Computed values

Ag6GeO8S in I41/amd by r²SCAN => S quadrupolar coupling constant CQ (absolute value) 0.292 MHz, highest ν_NQR(S) 0.146 MHz